Computed values

optB86b-vdW gives monolayer WSe2 on a polar monolayer of α-In2Se3-type Ga2Se3 (2×2 on √3×√3 cells, rotated by 30°, the polar layer strained to fit, as the polar layer's dipole switches from away from WSe2 to toward it) (remark: not checked against measurements) a change in electrostatic potential difference (top vacuum minus bottom vacuum) of 2.067 V. HSE06-D3(BJ) on r2SCAN+rVV10 geometries predicts that 1L-PtSe2 on polar 1L-CuBiP2Se6 (√3×√3 on 1×1 cells, rotated by 30°, the polar layer strained to fit, as the polar layer's dipole switches from away from PtSe2 to toward it) (remark: not checked against measurements) has a change in electrostatic potential difference (top vacuum minus bottom vacuum) of 0.530 V.